{"compound": "Al1 Au1 Pt2", "space_group": "No. 123", "method": "r2SCAN", "magnetic moment [μB/atom]": 0.00}
{"compound": "Bi2 S3", "space_group": "No. 166", "method": "r2SCAN+D4", "magnetic moment [μB/atom]": 0.00}
{"compound": "Ga16 Lu6 Os6 Si1", "space_group": "No. 225", "method": "r2SCAN", "magnetic moment [μB/atom]": 0.00}
{"compound": "MgP2", "space_group": "P41212", "method": "r2SCAN", "magnetic moment [μB/atom]": 0.00}
{"compound": "Al1 C1 Mo2", "space_group": "No. 187", "method": "r2SCAN", "magnetic moment [μB/atom]": 0.00}
{"compound": "F1 K1", "space_group": "No. 216", "method": "r2SCAN", "magnetic moment [μB/atom]": 0.00}
{"compound": "As1 Ba6 Mo5 O24", "space_group": "No. 2", "method": "r2SCAN+U", "remark": "the magnetic order is undecided", "magnetic moment [μB/atom]": 0.03}
{"compound": "Cu15 Na1 O64 Sr39 Th1", "space_group": "No. 1", "method": "r2SCAN+U", "magnetic moment [μB/atom]": 0.00}
{"compound": "Na2Mg5Al18O32F2", "space_group": "R3m", "method": "r2SCAN", "magnetic moment [μB/atom]": 0.00}
{"compound": "H1 O2 Pd1 Sr2", "space_group": "No. 71", "method": "r2SCAN+rVV10", "magnetic moment [μB/atom]": 0.00}
{"compound": "Nb3SeS4", "space_group": "P3m1", "method": "r2SCAN+rVV10", "remark": "the magnetic order is undecided", "magnetic moment [μB/atom]": 0.15}
{"compound": "B12 Cd2 Hf2 Sc5", "space_group": "No. 164", "method": "r2SCAN", "magnetic moment [μB/atom]": 0.00}
{"compound": "Cu1 Hf1 In1 S3", "space_group": "No. 63", "method": "r2SCAN", "magnetic moment [μB/atom]": 0.00}
{"compound": "Cs5 Na4 Te4", "space_group": "No. 139", "method": "r2SCAN+rVV10", "magnetic moment [μB/atom]": 0.06}
{"compound": "Cu2 Ge1 Se4 Sr1", "space_group": "No. 152", "method": "r2SCAN+rVV10", "magnetic moment [μB/atom]": 0.00}
{"compound": "Pt1 Rb6 Te2", "space_group": "No. 71", "method": "r2SCAN+rVV10", "magnetic moment [μB/atom]": 0.00}